{"compound": "LaAlUO6", "space_group": "P-31c", "method": "r2SCAN meta-GGA", "energy above the ground-state hull [meV per atom]": 79, "cohesive energy (E_coh) [eV/atom]": 6.75, "density [g/cc]": 6.60, "DFT+SOC formation energy [eV/atom]": -3.443}
{"compound": "ZrNbAg", "space_group": "P4/nmm", "method": "r2SCAN meta-GGA", "Nb NQCC (absolute value) [MHz]": 42.7, "highest-frequency Nb NQR line [MHz]": 7.12, "principal EFG component Vzz at the Ag site [×10²¹ V/m²]": -4.06, "electric field gradient asymmetry η at the silver nucleus": 0.00}
{"compound": "Cs3Mn2Cl2F5", "space_group": "I4/mmm", "method": "r2SCAN+U", "heat of formation [eV/atom]": -2.69}
{"compound": "Lu6WO12", "space_group": "R-3", "method": "r2SCAN meta-GGA", "principal EFG component Vzz at the Lu site [×10²¹ V/m²]": -30.0, "electric field gradient asymmetry η at the lutetium nucleus": 0.36, "Lu NQCC (absolute value) [MHz]": 2531, "highest-frequency Lu NQR line [MHz]": 535, "principal EFG component Vzz at the W site [×10²¹ V/m²]": 15.0, "electric field gradient asymmetry η at the tungsten nucleus": 0.00}
{"compound": "Pb2Pa2Se7", "space_group": "Imm2", "method": "r2SCAN+rVV10", "computed minimum direct band gap with spin-orbit coupling [eV]": 0.37}
{"compound": "Zr2B", "space_group": "R-3m", "method": "r2SCAN meta-GGA", "elastic stiffness constant C11 [GPa]": 270, "elastic stiffness constant C12 [GPa]": 57.6, "elastic stiffness constant C13 [GPa]": 64.8, "elastic stiffness constant C33 [GPa]": 215, "elastic stiffness constant C44 [GPa]": 36.7, "elastic stiffness constant C14 [GPa]": 14.6}
{"compound": "Cu3Al", "space_group": "Pmmm", "method": "r2SCAN meta-GGA", "average Bader volume of Cu [Å^3]": 13.6, "average Bader volume of Al [Å^3]": 7.6}
{"compound": "Mn2FeTi3(PO4)6", "space_group": "R3", "method": "r2SCAN+U", "electron mass parallel to the c-axis [mₑ]": 27}